Computed values

HSE06 run on KZnP (space group P63/mmc), (11-20) surface, 4.0 Å film finished: electron affinity χ = 1.29 eV
PBEsol run on PbMgSSe (11-20) surface (space group P-6m2), 5.9 Å slab finished: electron affinity χ = 4.43 eV
r2SCAN run on Zn2Hg2MgTe5 (100) surface (space group I-4m2), 6.7 Å slab finished: electron affinity χ = 3.97 eV
HSE06 run on Cd2HgSSe2 (space group I-4m2), (100) surface, 6.4 Å film finished: electron affinity χ = 4.06 eV
PBEsol run on TlBaAs (11-20) surface (space group P3m1), 11.5 Å slab finished: electron affinity χ = 3.04 eV
PBEsol run on NaO2Cl (100) surface (space group C2/c), 5.8 Å slab finished: electron affinity χ = 2.16 eV
PBEsol run on PdBaS2 (110) surface (space group Cmcm), 17.0 Å slab finished: electron affinity χ = 3.04 eV
WC run on Mo5S7SeTe2, I at the Te position (site 2 of 2) in a sheet, 16.7% I-doped (remark: doubtful) finished: electron affinity χ = 4.30 eV